Simulation summary

According to MS1, AlGaBaTe4 in P4/nbm has a hole effective mass (harmonic mean over directions) of 0.344 m0.
At the LAK level, PtPdSrBaH8 in Cm shows a hole effective mass (harmonic mean over directions) of 1.526 m0.
According to TM, Cu4Zn2SiGeSe5S3 in P1 has a hole effective mass (harmonic mean over directions) of 0.404 m0.
According to r2SCAN, Ge2Zn3O5 in Cm (remark: doubtful) has a hole effective mass (harmonic mean over directions) of 2.066 m0.
According to PBEsol, LuFCl2 in C2/c (remark: doubtful) has a hole effective mass (harmonic mean over directions) of 1.419 m0.
At the r2SCAN level, Mg4SSe2Te in C2/m (remark: doubtful) shows a hole effective mass (harmonic mean over directions) of 0.516 m0.
According to r2SCAN, ZnAu2SiS4 in I-4 has a hole effective mass (harmonic mean over directions) of 0.913 m0.
At the LDA level, CaZnHf2O6 in Imm2 shows a hole effective mass (harmonic mean over directions) of 1.156 m0.
At the PBEsol level, Mg5SSeTe3 in R3m shows a hole effective mass (harmonic mean over directions) of 0.457 m0, a Voigt–Reuss–Hill shear modulus of 13.01 GPa, a Hill Young's modulus EH of 35.25 GPa, a stiffness matrix element C11 of 61.68 GPa and a stiffness matrix element C12 of 30.82 GPa.
At the EV93 level, K2CdThS4 in P2/m shows a hole effective mass (harmonic mean over directions) of 0.968 m0.
According to mBJ, HgCu2SiSSe3 in Cm has a hole effective mass (harmonic mean over directions) of 0.454 m0.
According to r2SCAN, RbCrTeS in Cm (remark: doubtful: two programs disagree under PBEsol) has a hole effective mass (harmonic mean over directions) of 1.342 m0.
According to r2SCAN, Pb7STe6 in R-3m has a hole effective mass (harmonic mean over directions) of 0.141 m0.
At the PBEsol level, TiHf2GeC4 in P3m1 shows a hole effective mass (harmonic mean over directions) of 1.387 m0, a Voigt–Reuss–Hill shear modulus of 47.08 GPa, a Hill Young's modulus EH of 128.5 GPa, a stiffness matrix element C11 of 235.2 GPa and a stiffness matrix element C12 of 119.0 GPa.
At the PBEsol level, MgCdGe2P4 in I-4 shows a hole effective mass (harmonic mean over directions) of 0.244 m0, a Voigt–Reuss–Hill shear modulus of 33.48 GPa, a Hill Young's modulus EH of 86.81 GPa, a stiffness matrix element C11 of 106.4 GPa and a stiffness matrix element C12 of 54.49 GPa.
At the optB88-vdW level, MgCsAs in P4/nmm shows a hole effective mass (harmonic mean over directions) of 0.708 m0.
According to PBEsol, PbMgSe2 in P-3m1 has a hole effective mass (harmonic mean over directions) of 0.243 m0, a Voigt–Reuss–Hill shear modulus of 29.49 GPa, a Hill Young's modulus EH of 75.65 GPa, a stiffness matrix element C11 of 89.26 GPa and a stiffness matrix element C12 of 38.18 GPa.
At the optB86b-vdW level, Al2GaIn2As5 in I-4m2 shows a hole effective mass (harmonic mean over directions) of 0.092 m0.
According to r2SCAN+rVV10, SnNaI3 in Cmc2_1 has a hole effective mass (harmonic mean over directions) of 1.009 m0.
At the r2SCAN level, Al2ZnSeTe3 in P1 (remark: doubtful) shows a hole effective mass (harmonic mean over directions) of 0.402 m0.
At the LDA level, Zn3PI3 in Pm shows a hole effective mass (harmonic mean over directions) of 0.692 m0.
According to vdW-DF3-opt2, Ti2HfBa3O9 in P-3m1 has a hole effective mass (harmonic mean over directions) of 1.214 m0.
According to TASK, TlAgGeCl6 in P312 (remark: doubtful) has a hole effective mass (harmonic mean over directions) of 2.709 m0.
At the rev-vdW-DF2 level, ScSbS2 in P1 shows a hole effective mass (harmonic mean over directions) of 0.327 m0.
At the PBEsol+U level, AlZn2AgO4 in I-42m shows a hole effective mass (harmonic mean over directions) of 2.066 m0.
At the HSE06+D3(BJ) level, PtNa2I2Br4 in P-1 shows a hole effective mass (harmonic mean over directions) of 0.734 m0, a Voigt–Reuss–Hill shear modulus of 8.79 GPa, a Hill Young's modulus EH of 22.67 GPa, a maximum zone-centre phonon frequency ω_max of the modelled cell of 236.7 cm-1, an E_mix (ref. Na2PtI6 and Na2PtBr6, both R-3) of 7.926 meV/atom and a Poisson's ratio (Hill) of 0.289.
At the HISS level, Zn2Sn2P3As in C2 shows a hole effective mass (harmonic mean over directions) of 0.196 m0.
According to r2SCAN, ScY3S8 in P1 has a hole effective mass (harmonic mean over directions) of 0.929 m0, a maximum zone-centre phonon frequency ω_max of the modelled cell of 518.5 cm-1 and an E_mix (ref. YS2 and ScS2, both C2/m) of 10.95 meV/atom.
At the MGGAC level, GaLi3P2O8 in C2/m shows a hole effective mass (harmonic mean over directions) of 1.903 m0.
At the r2SCAN level, CaBaC4N4S4 in C2 (remark: doubtful) shows a hole effective mass (harmonic mean over directions) of 2.061 m0.
According to sX-LDA, BaSrZnSeO6 in F-43m has a hole effective mass (harmonic mean over directions) of 1.301 m0.
According to TASK, Ba3SrTaNbS9 in P3m1 has a hole effective mass (harmonic mean over directions) of 0.848 m0.